Simulation summary

Within PBEsol, CaB12Si (space group P4/mmm) is found to have a formation enthalpy of 0.05 eV/atom.
Ca2GeO4 (space group Pbam) was studied in r2SCAN, where its electron effective mass equals 0.40 m₀.
Within PBEsol, MgCo3O4 (space group Amm2) (remark: not the ground state) is found to have a formation enthalpy of -1.11 eV/atom.
HfMoN2 (space group P-3m1) (ε_biax = -3% in the (10-10) plane) was studied in MACE-MPA-0 (machine-learned potential), where its E_strain equals 30.05 meV atom⁻¹ and its average in-plane normal stress (+ tensile, − compressive) equals -14.16 GPa.
InAgOTe (space group P3m1) was studied in r2SCAN+D3(BJ)-ATM, where its atomic volume equals 22.3 A^3/atom.
TiHf2NbO8 (space group Pmmm) (ε_biax = +1.2% in the (100) plane) was studied in SevenNet-0 (machine-learned potential), where its E_strain equals 3.084 meV atom⁻¹ and its average in-plane normal stress (+ tensile, − compressive) equals 3.354 GPa.
Within GW (G₀W₀@PBE), half-Heusler LiMgP (space group F-43m) (+1% uniaxial strain along [110]) is found to have a calculated minimum direct band gap of 3.406 eV.
Within r2SCAN, MgLi2 (space group Fd-3m) is found to have a near-Fermi-level density of states (DOS, window half-width ≈ 0.2 eV) of 0.466 states/eV per atom.
Within HSE06, Cu2FeSSe2 (space group P3m1) is found to have a largest on-site spin moment of 3.129 μB.
Within PBEsol, NaLiTaNbO6 (space group R3) is found to have an atomic volume of 11.3 A^3/atom.
InCu7O4 (space group P2/m) (-3% uniaxial strain along [001]) was studied in SevenNet-0+D3(BJ) (machine-learned potential) (remark: doubtful: it relaxed to a cell whose proportions differ from the given one's by over 8%), where its atomic volume equals 13.1 A^3/atom.
Within r2SCAN, Mg2CdPb (space group F-43m) (on the lattice of Li2CdPb) is found to have a near-Fermi-level density of states (DOS, window half-width ≈ 0.2 eV) of 0.347 states/eV per atom.